First-principles data

We ran r²SCAN on H bound to the C vacancy in tantalum carbide in Fm-3m (H in 6-fold Ta coordination) and found that its partial charge on hydrogen from Bader analysis is -0.71 e and its volume of the H atom's Bader basin is 6.2 Å3.
When V_OH defect (one H inside an O vacancy) in a-In-Ga-Zn-O with In:Ga:Zn = 1:2:1 (charge state 0, H–Ga bond 1.63 Å, H–In bonds 2.29 and 2.31 Å, shortest H–O distance 2.56 Å) is calculated with r²SCAN (remark: a learned potential made the glass), the Bader net charge on hydrogen is -0.48 e.
We ran r²SCAN on interstitial hydrogen diffusion in diniobium nitride in P-31m (highest saddle point for diffusion in the (001) plane, H coordinated by 3 Nb and 1 N) and found that its partial charge on hydrogen from Bader analysis is -0.61 e and its volume of the H atom's Bader basin is 4.4 Å3.
When the H_O defect, a single H in place of O, in a-Ga₂O₃ (defect charge 0, Ga–H bond of 1.55 Å, H to nearest O 2.61 Å) is calculated with r²SCAN (remark: a learned potential made the glass), the Bader net charge on hydrogen is -0.39 e.
When substitutional H on an O site (H_O) in amorphous InGaZnO₄ quenched at 3 K/ps (defect charge 0, H bridging Ga and In at 1.68 and 1.94 Å respectively, H to nearest O 2.69 Å) is calculated with r²SCAN (remark: a learned potential made the glass), the Bader net charge on hydrogen is -0.45 e.
When an O vacancy holding one H in amorphous In-Ga-Zn oxide (In:Ga:Zn = 2:3:1) (charge 0, with H bonded to Ga at 1.65 Å, In at 1.95 Å, and 2.58 Å from the nearest O) is calculated with r²SCAN (remark: a learned potential made the glass), the Bader net charge on hydrogen is -0.49 e.
We ran r²SCAN on interstitial hydrogen diffusion in trinickel aluminide in Pm-3m (H surrounded by 2 Ni and 1 Al at the rate-determining saddle point for three-dimensional diffusion) (remark: run without spin, though r2SCAN would give the crystal moments) and found that its partial charge on hydrogen from Bader analysis is -0.43 e and its volume of the H atom's Bader basin is 3.5 Å3.
When interstitial H at the single Shockley stacking fault (3,1) on (0001) in SiC in P63mc (4H polytype, Zhdanov numbers counted towards the Si face, charge +1) is calculated with r²SCAN (VASP) (remark: a relaxation didn't converge), the Bader partial charge of hydrogen at the most energetically favourable position within or adjacent to the fault is 0.0 e, the closest hydrogen–carbon contact at the energetically preferred site in or adjoining the fault is 1.114 angstrom, the net atomic charge of H from Bader analysis, far from the fault is 0.0 e and the distance from H to its nearest C neighbor in the bulk-like region far from the fault is 1.114 angstrom.
When V_OH defect (one H inside an O vacancy) in a-In-Ga-Zn-O with In:Ga:Zn = 5:1:6 (q = 0, H bound to 3 Zn at 1.62/1.81/1.90 Å, closest H···O contact 2.30 Å) is calculated with r²SCAN (remark: a learned potential made the glass), the Bader net charge on hydrogen is -0.45 e.
When hydrogen interstitial defect in amorphous In-Ga-Zn oxide of metal composition In:Ga:Zn = 1:1:4 (two H–Zn bonds (1.67 Å, 1.70 Å), first O neighbour of H at 2.57 Å, defect in the 0 charge state) is calculated with r²SCAN (remark: a learned potential made the glass), the Bader net charge on hydrogen is -0.27 e.
When interstitial H in amorphous In-Ga-Zn oxide (In:Ga:Zn = 1:3:2) (charge 0, with H bonded to Zn at 1.60 Å, and 2.52 Å from the nearest O) is calculated with r²SCAN (remark: a learned potential made the glass), the Bader net charge on hydrogen is -0.15 e.
When an added hydrogen atom in amorphous MoN (in one cell, at the highest saddle of the easiest endless path, with nearby atoms Mo 1.70, Mo 1.76, Mo 1.78, N 1.92 Å away) is calculated with r²SCAN (remark: a learned potential made the glass), the H net atomic charge (Bader partitioning) is -0.41 e, the approximate partial atomic volume of hydrogen is 4.3 Å3 and the displacement of the most displaced host atom (Mo) is 0.16 angstrom.
When the V_O+H complex in a-InZnO with In:Zn = 1:2 (two H–Zn bonds (1.64 Å, 1.69 Å), first O neighbour of H at 2.66 Å, defect in the 0 charge state) is calculated with r²SCAN (remark: a learned potential made the glass), the Bader net charge on hydrogen is -0.43 e.
We ran r²SCAN on V_OH defect (one H inside an O vacancy) in a-In-Ga-Zn-O with In:Ga:Zn = 2:1:2 (two H–In bonds (1.91 Å, 1.93 Å), first O neighbour of H at 2.64 Å, defect in the 0 charge state) (remark: a learned potential made the glass) and found that its Bader net charge on hydrogen is -0.47 e.
We ran r²SCAN on H trapped at a vacancy of Al in TiAl in P4/mmm (H next to 4 Ti) (remark: run without spin, though r2SCAN would give the crystal moments) and found that its partial charge on hydrogen from Bader analysis is -0.63 e and its volume of the H atom's Bader basin is 6.7 Å3.
We ran r²SCAN on H migration by the interstitial mechanism in W2C in P-31m (at the highest saddle for diffusion in three dimensions, H next to 4 W and 3 C) and found that its partial charge on hydrogen from Bader analysis is -0.44 e and its volume of the H atom's Bader basin is 3.2 Å3.